We ran DFT-PBEsol on Ca2Pt2Sn in Immm and found that its electron-phonon resistivity at 300 K is 22 μΩ cm.
When Sc2TeSe in P63/mmc, hexagonal is calculated with DFT-r2SCAN, the electron-phonon resistivity at 300 K is 46 μΩ cm.